{"compound": "amorphous SiO2 with 4.1 OH per nm²", "system": "(cyclopentadienyl)trimethoxohafnium adsorbed, 1.45 nm² cell", "method": "ωB97M-V//r2SCAN+rVV10", "remark": "not checked against measurements; one patch of a glass that a learned potential made; the slab has a lower form", "non-dissociative adsorption energy (negative if bound) [eV]": -1.44}
{"compound": "a-Si3N4 slab terminated by NH2 (4.3 nm⁻²) and NH (4.3 nm⁻²)", "system": "MoO2Cl2 adsorbed on a full inhibitor layer of CF3COOH (bound by CF3COOH + NH2* → C2O2F3* + NH3; 3.4 per nm²), 1.16 nm² surface unit cell", "method": "r2SCAN+rVV10", "remark": "not checked against measurements; one patch of a glass that a learned potential made; the slab has a lower form", "non-dissociative adsorption energy (negative if bound) [eV]": -0.83}